Computed values

With GGA-PBEsol, we obtain for Cu10Hg2Sb4S13 (space group I-42m) a formation energy of -0.2 eV/atom.